Simulation summary

Task: estimate the DD-PBE0 on HSE06 geometries result for K_Al in wurtzite AlN (charge +1, spin 3/2, about C3v symmetry, nucleus: N with 3 Al at 1.82 to 1.83 Å and 1 K at 2.39 Å, 3.78 Å from the atom with the most spin) (remark: a state with opposed spins is lower; the ground state is unsure).
Answer: isotropic ¹⁴N hyperfine coupling a 0.48 MHz, axial ¹⁴N hyperfine coupling b (A∥ = a + 2b) 0.72 MHz, quadrupole coupling eQVzz/h of ¹⁴N -0.65 MHz and net spin on the atom (in its Voronoi cell) 0.038 electrons

Q: What does DD-PBE0 on HSE06 geometries give for the Ca_Ga-V_N associate in wurtzite GaN (charge +1, spin 1/2, about Cs symmetry, nucleus: N with 4 Ga at 1.90 to 1.97 Å, 1.9 Å from the atom with the most spin, mean of 2 alike)?
A: The isotropic ¹⁴N hyperfine coupling a is 6.72 MHz, the axial ¹⁴N hyperfine coupling b (A∥ = a + 2b) is 1.72 MHz, the quadrupole coupling eQVzz/h of ¹⁴N is 0.76 MHz and the net spin on the atom (in its Voronoi cell) is 0.033 electrons.

Task: estimate the r2SCAN on HSE06 geometries result for the Mg_B-Si_B associate in h-BN (at the measured lattice, charge +1, spin 1/2, about C1 symmetry, nucleus: N with 1 B at 1.39 Å, 1 Si at 1.63 Å and 1 Mg at 1.97 Å, 2.6 Å from the atom with the most spin) (remark: in a test radical the isotropic part was over 25% off the all-electron value).
Answer: isotropic ¹⁴N hyperfine coupling a 26.5 MHz and axial ¹⁴N hyperfine coupling b (A∥ = a + 2b) 6.36 MHz

Q: What does r2SCAN on HSE06 geometries give for Mn_Si in orthorhombic Si₂N₂O (Cmc2₁) (charge +1, spin 1, about C1 symmetry, nucleus: N with 1 Mn at 1.76 Å and 2 Si at 1.76 Å, 1.76 Å from the atom with the most spin, the higher in isotropic coupling's size of 2 such) (remark: in a test radical the isotropic part was over 25% off the all-electron value)?
A: The isotropic ¹⁴N hyperfine coupling a is -1.26 MHz and the axial ¹⁴N hyperfine coupling b (A∥ = a + 2b) is -1.68 MHz.